DFT results

When the three-step CpRh(η4-C4H6)/NH3/H2 thermal ALD process for Rh on Rh(111) (doses: 10 Pa for 2 s then 100 Pa for 10 s then 100 Pa for 10 s, with 5 s purges) is calculated with a mean-field microkinetic model on rev-vdW-DF2 (worse than guessing on published processes) (remark: this model missed its lab check; the precursor already loosens a ligand as it lands; the model has no sink for the precursor's carbon, so any that stays limits growth; self-limited growth, with solid C favoured), the net number of Rh atoms deposited per unit area per cycle at 200 °C is 0.20 atoms/nm².
When a full inhibitor layer of benzotriazole (bound by benzotriazole → C6H5N3*) on bare ruthenium(0001) (surface cell area 1.57 nm², 1.9 molecules nm⁻²) is calculated with rev-vdW-DF2//r2SCAN+rVV10 (remark: r2SCAN+rVV10 missed its lab check on layers' densities and losses), the total reaction energy of the layer divided by its number of molecules is -3.68 eV and the reaction energy for returning the most weakly bound molecule to the layer is -2.98 eV.
When the chlorine interstitial in c-BN is calculated with HSE06 hybrid DFT (remark: a lower state may be missing; the host's gap may be too narrow; this method missed its lab check), the (+/0) level relative to the valence band maximum is 3.42 eV and the (+/0) level's depth below the conduction band minimum is 2.37 eV.
When wurtzite AlN with Ca on 8.33% of the cation sites and Ti on 8.33% of the cation sites ((0001) film at -2% biaxial strain, one quasi-random Al40Ca4Ti4N48 cell) is calculated with DFT (PBEsol) (remark: not checked against measurements), the ε_⊥^S (static, E ⊥ c) is 9.34 and the static dielectric tensor component ε_33 at fixed strain is 11.72.
When the reaction O-H* + MoO2Br2 → O-MoO2Br* + HBr at a full inhibitor layer of (dimethylamino)trimethylsilane (bound by SiMe3(NMe2) + H* → SiC3H9* + C2H7N; 2.8 per nm²), less one molecule per cell, on a-SiO2 with a surface OH coverage of 4.1 per nm² (surface cell area 1.45 nm²) is calculated with r2SCAN+rVV10 (remark: one patch of a glass that a learned potential made; the slab has a lower form), the Bader net atomic charge of the reacting O at the saddle point is -1.39 e, the Bader net atomic charge of the reacting H at the saddle point is 0.45 e, the Bader net atomic charge of the reacting Mo at the saddle point is 2.48 e and the Bader net atomic charge of the reacting Br at the saddle point is -0.48 e.
We ran optB88-vdW//r2SCAN+rVV10 on the reaction HfCp(NMe2)3 → Hf(C5H5)(NMe2)2* + NMe2* (HfCp(NMe2)3 = (cyclopentadienyl)tris(dimethylamido)hafnium) at a full inhibitor layer of ethanol (bound by EtOH → C2H5O* + ½ H2; 4.7 per nm²) on bare copper(111) (surface cell area 1.48 nm²) (remark: not checked against measurements; a surface atom is drawn up, over an unknown barrier; an unconfirmed saddle; includes a rearrangement of the surface; the inhibitors move aside, over an unknown barrier) and found that its transition-state energy relative to the separated reactants is 0.34 eV, its activation barrier relative to the adsorbed state is 1.12 eV and its shift of the transition-state energy by the inhibitor, inhibited less uninhibited surface, each at its best site is 0.73 eV.
We ran scalar-relativistic PBE0 on an isolated pair of neutral V and Ba atoms (lowest electronic state found, relative to the separate atoms) (remark: not checked against measurements) and found that its E_int at R = 0.3 Å is 8040.0 eV, its E_int at R = 0.35 Å is 5435.7 eV, its E_int at R = 0.4 Å is 3835.9 eV, its E_int at R = 0.45 Å is 2773.3 eV, its E_int at R = 0.5 Å is 2006.3 eV and its E_int at R = 0.6 Å is 1085.9 eV.
When a surface Si atom (bonded to 3 Si, and to C of the adsorbate; 1.9 Å below the adsorbate-free surface's top heavy atom) beside reacted AlMe2Cl (split into CH3AlCl2 (with Cl from the slab, with no bond to the surface) and CH3 (on Si)) on Cl-terminated Si(100)-(2×1) (one Cl per dimer atom) (surface coverage 0.85 nm⁻²) is calculated with r2SCAN on r2SCAN+rVV10 geometries (remark: other products may be lower), the atoms-in-molecules (AIM) charge on Si in the ground state is 0.91 e and the Bader charge of Si with the core hole (hole charge included) is -0.65 e.
When an O atom (bonded to 3 In; to 4 In without the defect; 2.90 Å from the defect) at interstitial H (charge -1; as a hydroxyl; nearest metals In at 2.4 Å, In at 2.5 Å, In at 2.6 Å, In at 2.8 Å and In at 3.1 Å) in amorphous-phase In2O3 is calculated with r2SCAN meta-GGA (remark: not checked against measurements; a learned potential made the glass; the structure isn't a minimum in HSE06; metals trap two of the electrons, and in HSE06 such forms are almost never as stable as charge +1; includes a lasting rearrangement of the glass; without the cell's charged background, about 0.2 eV higher per unit of positive charge; with the core hole its sign may differ), the initial-state O 1s core-level binding energy shift relative to the O average in the defect-free film is -0.61 eV and the O 1s binding energy shift in the initial-state approximation, relative to the same atom without the defect is -0.73 eV.
We ran transition-state theory on ωB97M-V//r2SCAN+rVV10 on the reaction GeH4(g) + Cl* → H* + GeH3Cl(g) (exchange with a surface group; the two bonds swap partners) at a surface Si atom on Cl-terminated Si(001)-(2×1) with one subsurface Ge atom directly below the reaction site (2.36 nm² supercell) (remark: not checked against measurements) and found that its log10 of the number of barrier crossings per second per free site from the gas at 1 Torr, 400 °C is -9.1, its log10 of the number of barrier crossings per second per free site from the gas at 1 Torr, 600 °C is -6.3, its log10 of the number of barrier crossings per second per free site from the gas at 1 Torr, 800 °C is -4.5 and its log10 of the number of barrier crossings per second per free site from the gas at 1 Torr, 1000 °C is -3.2.
We ran r2SCAN+rVV10 with PBEsol's Born charges and ε∞ on rutile TiO2 with 2 Ti replaced by Al and 1 oxygen vacancy in a supercell of 16 formula units (lowest arrangement found, (101) film strained 50% of the way to the lattice of IrO2, space group Cm, the ideal rutile cell's axes, single domain at 0 K and fixed strain) (remark: this method missed its lab check; the rutile cell can't hold a distortion that may lower it; functionals give different space groups; for one orientation of the dopants; the cell is polar, so this may be a frozen ferroelectric's response; r2SCAN+rVV10 missed a lab check of how strain shifts anatase's soft mode; undoped rutile TiO2 comes out much too soft) and found that its P_ind normal to the film (E = 1 MV/cm, softer sense) is 16.53 μC/cm2 and its dielectric energy storage density under 1 MV/cm perpendicular to the film for the softer field sign is 6.10 J/cm³.
We ran r2SCAN meta-GGA on interstitial B at the Σ3 (112)[1-10] symmetric tilt grain boundary in fluorite CoSi2 (0.96 solutes per nm² of boundary) (remark: not checked against measurements) and found that its lowest segregation energy relative to the same kind of site in bulk CoSi2 (negative if bound) is -1.50 eV.
When the gas-phase reaction P(OH)3 → P(OH)2 + OH is calculated with a collision-limit estimate on r2SCAN-D4//PBE0-D3(BJ) (remark: not checked against measurements), the upper bound on log10(k∞/s⁻¹) at 200 °C is -28.0, the upper bound on log10(k∞/s⁻¹) at 300 °C is -19.9 and the upper bound on log10(k∞/s⁻¹) at 400 °C is -14.2.
We ran HSE06 on r2SCAN+rVV10 geometries on a free-standing (001) film of 8 cation layers cut from polar orthorhombic (Pca21) Hf0.5Zr0.5O2 (polar axis c, Hf and Zr in alternate planes, with 2 H2O taken up on each face and 1 × (H⁺ taken off on the positive face and H⁺ added on the negative face) per 26 Å² cell) (remark: not checked against measurements; sensitive to the arrangement of H) and found that its E_vac at the face with positive polarisation charge referenced to E_vac at the face with negative polarisation charge is 0.88 eV.
We ran ωB97M-V//PBE0-D3(BJ) on the gas-phase reaction Ga(NMe2)2(OiPr) → Ga(NMe2)2 + OiPr (remark: not checked against measurements) and found that its bond-breaking enthalpy at 298 K is 380.8 kJ mol⁻¹, its Gibbs free energy change of the reaction at 298 K and 1 bar is 325 kJ mol⁻¹, its Gibbs free energy change of the reaction at 500 K and 1 bar is 284 kJ mol⁻¹ and its Gibbs free energy change of the reaction at 700 K and 1 bar is 243 kJ mol⁻¹.
When an O atom (bonded to 2 In and 1 Zn; 2.55 Å from the defect) at interstitial H (charge -1; as H on metal; nearest metals Ga at 1.6 Å, In at 2.6 Å, Zn at 2.7 Å, In at 3.4 Å and Ga at 3.6 Å) in amorphous InGaZnO4 with a low mass density of 4.75 g cm⁻³ is calculated with HSE06 on r2SCAN geometries (remark: such values missed their lab check; a learned potential made the glass; usually not the lowest form at this charge), the ¹⁷O C_Q is 6.00 MHz.
When Co(acac)2(ad) → Co(CH3C(O)CHC(CH2)O)(acac)(ad) + H(ad) on the (0001) face of cobalt (acac: acetylacetonate) is calculated with rev-vdW-DF2 (remark: this method missed its lab check; it probably has a faster way to split), the reaction barrier measured from the adsorbed reactant is 0.32 eV and the transition-state energy relative to the gas-phase reactant is -2.25 eV.
We ran rev-vdW-DF2 on SiFI* → SiF* + I* on the Si-terminated C54-TiSi2(111) surface (remark: this method missed its lab check; the saddle has no imaginary mode on a rigid slab) and found that its reaction barrier measured from the adsorbed reactant is 0.34 eV.
We ran r2SCAN-D4//ωB97X-D3(BJ) on the EI fragmentation of gaseous In(OH2) to In⁺ (In(OH2) + e⁻ → In⁺ + H2O + 2e⁻) (remark: not checked against measurements) and found that its 0 K thermochemical threshold energy is 6.07 eV.
We ran r2SCAN meta-GGA on migration of the copper interstitial in fluorite CaF2 (path: the lowest for long-range travel, charge +1) (remark: not checked against measurements) and found that its migration barrier at a hydrostatic volumetric strain of -1.5% is 1.555 eV, its migration barrier at a hydrostatic volumetric strain of +1.5% is 1.320 eV, its E_m at -2% biaxial (001) in-plane strain, most favourable orientation is 1.607 eV, its E_m at +2% biaxial (001) in-plane strain, most favourable orientation is 1.178 eV, its lowest migration barrier over all orientations with uniaxial stress along [110] giving -1% strain is 1.377 eV and its lowest migration barrier over all orientations with uniaxial stress along [110] giving +1% strain is 1.329 eV.
When a polar o-phase (Pca21) ZrO2 (010) film with 6 layers of metal ions and vacuum on both sides (polar c axis, 1 O replaced with Cl (2 Cl per O) on each face of a 27 Å² surface cell) is calculated with HSE06 on r2SCAN+rVV10 geometries (remark: not checked against measurements; the k-mesh can miss a band edge), the mean IE of the two faces is 8.47 eV, the E_vac − E_CBM averaged over both faces is 4.25 eV and the theoretical bandgap energy (counting any surface states) is 4.2 eV.
We ran ωB97M-V/SMD//B3LYP-D4 on TS1 for H3PO4-assisted Si–N hydrolysis of Si(NH2)F2-N(SiH3)2 (Si3N4 cluster model) in water (3 further explicit waters, etchant at 1 mol/L, associative path; at this point: Si-O forms) and found that its WBI(Si–N_leaving) is 0.77, its IAO partial charge of the central Si is 1.91 e, its q_IAO(leaving N) is -1.34 e and its Si-O Wiberg bond order (forming bond) is 0.13.
We ran ωB97M-V/SMD//B3LYP-D4 on Nb-O bond breaking by F⁻(aq) in Nb2O5 modeled as a NbO(OH)2-ONbO(OH)2 cluster (microsolvated by 3 extra waters, 1 mol/L etchant, metal binds the entering ligand first) (remark: this method missed its lab check; the metal has fewer neighbors than in many solids, so may react far more easily than its film; the metal may hold too few waters; ωB97M-V's barriers on metals are below measured ones; forms with a further bridge, which can be much lower, were left out) and found that its largest free energy barrier at 25 °C measured from the reactants or any preceding minimum is 52.3 kJ mol⁻¹ and its log₁₀(k_TST/s⁻¹) per bond (25 °C, [etchant] = 1 M) is 3.6.
When a Hf atom (bonded to 6 O at 1.98 to 2.27 Å; 2.5 Å into the amorphous HfO2 from the interface) in a stack of amorphous HfO2 on amorphous InGaZnO4 is calculated with HSE06 hybrid DFT (remark: one small model of the interface), the ground-state IAO charge of Hf is 1.54 e.
We ran HSE06 hybrid DFT on a germanium self-interstitial in alpha-Ge (at the measured lattice, charge +1, spin 1/2, about Cs symmetry, nucleus: Ge with 6 Ge at 2.47 to 2.88 Å, part of the defect, 2.49 Å from the atom with the most spin) (remark: this charge is never the stable one) and found that its integrated spin magnetization in the atom's Voronoi volume is 0.059 electrons, its PAW-sphere p spin population of the atom is 0.037 electrons and its N_d↑ − N_d↓ in the atom's PAW sphere is 0.004 electrons.
When NiMo2B2 (Immm) (r2SCAN-relaxed structure, a < b < c) is calculated with PBEsol + Boltzmann transport with a constant relaxation time (remark: the same calculation in r2SCAN missed its lab check on Hall coefficients for a constant mean free path), the ordinary low-field Hall coefficient R_H for B ∥ a at 295 K (negative for electrons) is 4.89 ×10⁻¹⁰ m³/C, the weak-field ordinary Hall coefficient at 295 K with the magnetic field along the b axis is -5.73 ×10⁻¹⁰ m³/C, the R_H (ordinary, B → 0, B ∥ c, T = 295 K, negative if electron-like) is 1.92 ×10⁻¹⁰ m³/C and the direction-averaged ordinary low-field Hall coefficient R_H at 295 K (negative for electrons) is 0.362 ×10⁻¹⁰ m³/C.
When Al-doped tetragonal (P42/nmc) Hf0.5Zr0.5O2 with Al on 6.25% of cation sites and compensating vacancies on 1.56% of O sites (polar-phase (111) in-plane lattice, ε_∥ = -3%, this phase in its lowest-energy epitaxial orientation, single quasirandom Hf15Zr15Al2O63 supercell) is calculated with DFT (PBEsol) (remark: not checked against measurements; the tetragonal cell is distorted, and is tetragonal only on average), the average high-frequency dielectric constant ε_∞ is 5.09.
When gaseous Zn(OiPr)2 (name: diisopropoxozinc) is calculated with PBE0-D3(BJ)//ωB97X-D3(BJ) (remark: not checked against measurements), the IE_v is 9.06 eV, the adiabatic ionization potential is 8.77 eV, the EA_adiab is 0.45 eV and the anion VDE is 1.77 eV.
When the aqueous reaction SiHF(SiH3)2 + H2O2 → H2O + SiF(OH)(SiH3)2 (undissociated molecules at 1 mol/L in pure water, no explicit solvent) is calculated with PBE0-D3(BJ)/SMD//B3LYP-D4 (remark: checked against only a few measurements), the free energy of reaction ΔG_r (T = 25 °C) is -425.4 kJ mol⁻¹.
When CH2ICH/W(110) is calculated with optB88-vdW//rev-vdW-DF2 (remark: the same calculation in rev-vdW-DF2 missed its lab check; some starts fell apart, so it may be short-lived), the formation energy (gas-phase references: CH4, HI, H2) is 0.59 eV.
When a CsCl-type NiAl bicrystal with Mn-for-Al substitution at its Σ5 (310)[001] symmetric tilt boundary (1.29 solutes per nm² of boundary) is calculated with DFT (PBEsol) (remark: not checked against measurements), the lowest segregation energy relative to the same kind of site in bulk NiAl (negative if bound) is 0.02 eV.
When gaseous TeCl(SMe) (name: chloro(methanethiolato)tellurium) is calculated with ωB97X-D3(BJ), the zero-point vibrational energy is 1.105 eV, the ω_min (harmonic) is 70 cm^-1 and the largest harmonic wavenumber is 3186 cm^-1.